Simulation summary

## tetragonal Ni2Au3Al3 intermetallic (space group P4mm)
GGA-PBEsol results
density of states within about 0.2 eV of the Fermi level: 0.379 states/eV per atom

## monoclinic Zr2Ti3N5 (zirconium titanium nitride) (space group C2/m), (001) slab, film 4.9 angstroms in thickness
GGA-PBEsol results
density of states within about 0.2 eV of the Fermi level: 0.416 states/eV per atom